r2SCAN+rVV10 gives SnGeO2 [Imma] a volume of 15.5 Å³ per atom. PBEsol predicts that tetragonal KLaO6Sn2 [P4/mmm] has a density of 6.378 g/cm³, a mean distance to the nearest neighbour of 2.180 Å, a lattice constant a of 4.040 Å, a lattice constant c of 8.157 Å and a mean distance from the Sn site to its 6 nearest neighbours of 2.042 Å.